AgCu2Sn2 (P-6m2) was studied in r²SCAN, where its V/N equals 19.4 Å³ per atom. tetragonal ordered Mg$_{0.2}$Zn$_{0.8}$S$_{0.2}$Se$_{0.8}$ (No. 119) was studied in GGA-PBEsol, where its V/N equals 22.4 Å³ per atom. Within PET-OMat-S (machine-learned potential), cubic AcSCl (No. 216) (under biaxial strain of -1% in the (111) plane) is found to have a V/N of 29.1 Å³ per atom. Within PET-OMat-S (machine-learned potential), tetragonal Ca$_2$SnBi (No. 123) is found to have a V/N of 29.8 Å³ per atom. rhombohedral Ba$_3$MgC$_4$N$_8$ (No. 166) was studied in GGA-PBEsol, where its V/N equals 17.1 Å³ per atom. Within r²SCAN, trigonal Na$_2$LiRhH$_6$ (No. 164) is found to have a V/N of 11.5 Å³ per atom. hexagonal CrP$_2$ (No. 187) was studied in PET-OMat-S+D3(BJ) (machine-learned potential), where its V/N equals 13.7 Å³ per atom. Within r2SCAN+SOC, trigonal CaLa$_2$Te$_3$ (No. 164) is found to have a V/N of 33.7 Å³ per atom.